Computed values

| Compound | Space group | Case | Theory | Remark | Result | expt. |
|---|---|---|---|---|---|---|
| lead tin titanium oxide Pb<sub>3</sub>Sn<sub>2</sub>TiO<sub>9</sub> | Pm, no. 6 | +1.6% (001) biaxial strain | AM05 | - | electron effective mass 0.46 m_e | - |
| cadmium zinc telluride CdZn<sub>4</sub>Te<sub>5</sub> | I-4m2, no. 119 | under uniaxial strain of +1% in the [001] direction | DFT (LDA) | - | hole mass (harmonic mean over directions) 0.170 m_e; energy relative to the unstrained cell 0.343 meV/atom; uniaxial stress, positive in tension 0.421 GPa | - |
| PbSi<sub>5</sub>C<sub>3</sub>Ge<sub>3</sub> | P3m1, no. 156 | - | DFT-PBEsol | - | formation energy 0.46 eV/atom | - |
| sodium manganese tin telluride Na<sub>2</sub>MnSnTe<sub>4</sub> | Cm, no. 8 | - | MACE-MPA-0 (machine-learned potential) | - | shear modulus (Hill average) 8.93 GPa; Young's modulus (Hill average) 23.99 GPa | - |
| MoSe2 | - | sheet, +2.25% biaxial strain in its plane | DFT-PBEsol | - | ionization potential 5.47 eV | - |
| Si<sub>2</sub>CGe | R3m, no. 160 | -0.5% (0001) biaxial strain | DFT-PBE | - | density of states within about 0.2 eV of the Fermi level 0.213 states/eV per atom; mean in-plane stress, positive in tension -0.563 GPa | - |
| iron tantalum oxide FeTaO<sub>4</sub> | C2/m, no. 12 | - | DFT-r2SCAN | - | largest spin moment on one atom 4.149 μB; energy relative to the P21/c structure -22.75 meV/atom | FeTaO4 (P42/mnm): ordered moment 2.96 μB (for Fe, 77 K) |
| B2 WMo | - | initial space group P4/mmm | revPBE | - | bulk modulus 285 GPa | - |
| indium manganese oxide InMnO<sub>3</sub> | Pnma, no. 62 | - | DFT-PBEsol | - | formation energy -1.61 eV/atom | - |
| WMoS<sub>2</sub>Se<sub>2</sub> | P3m1, no. 156 | -2.4% (0001) biaxial strain | PBE+D3(BJ) | - | static dielectric constant 13.2 | - |
| Zn<sub>2</sub>SiO<sub>4</sub> | I4/mmm, no. 139 | - | DFT-PBE | doubtful | lattice constant c 10.74 Å | - |
| tungsten molybdenum sulfide WMoS<sub>4</sub> | P-6m2, no. 187 | +3% (0001) biaxial strain | PBE+D3(BJ) | - | energy relative to the unstrained cell 26.37 meV/atom; mean in-plane stress, positive in tension 7.903 GPa | - |
| TiSiO<sub>4</sub> | P2, no. 3 | under uniaxial strain of -1.2% in the [010] direction | rigid-ion Morse (force field) | - | energy relative to the unstrained cell 0.628 meV/atom; uniaxial stress, positive in tension -1.017 GPa | - |
| GaAlNP | P3m1, no. 156 | - | SevenNet-l3i5 (machine-learned potential) | - | shear modulus (Hill average) 30.08 GPa; Young's modulus (Hill average) 80.99 GPa; elastic constant C11 122.3 GPa; elastic constant C12 66.70 GPa; elastic constant C13 61.20 GPa; elastic constant C33 175.0 GPa | - |
| β-SbO<sub>2</sub> | - | uniaxial [001] strain of +1.6%, laterally clamped | DFT-PBEsol | - | hole mass (harmonic mean over directions) 1.327 m_e; energy relative to the unstrained cell 1.881 meV/atom; uniaxial stress, positive in tension 3.264 GPa | - |
| indium aluminum nitride InAl<sub>2</sub>N<sub>3</sub> | Cm, no. 8 | -0.8% (100) biaxial strain | DFT-PBE | - | electron effective mass 0.22 m_e | - |